Computed values

* hexagonal MgV2B6 [P6/mmm]: AM05 (remark: doubtful: it includes the strain energy of another functional's geometry) formation energy -0.55 eV per atom
* monoclinic PtPdSi2 [P21/m]: DFT (PBEsol) formation energy -0.70 eV per atom
* monoclinic Mg2Co2Ga3 [C2/m]: DFT (PBEsol) formation energy -0.25 eV per atom
* triclinic CaLa3Pt2Si2 [P-1]: DFT (PBEsol) formation energy -0.87 eV per atom